DFT results

| formula | case | functional | remark | longest Cl-Si bond length within the adsorbate [Å] | Si-H bond length within the adsorbate [Å] |
|---|---|---|---|---|---|
| SiH2Cl2 adsorbed on the mixed nickel/silicon-terminated (111) face of NiSi already covered with 8.6 CO species per square nanometer | lateral cell area: 1.16 nm² | rev-vdW-DF2 | the surface itself rearranges | 2.08 | 1.48 |